Calculated properties

mBEEF predicts that TiAu₃ [#221] has a net spin moment of 0.52 Bohr magnetons per atom.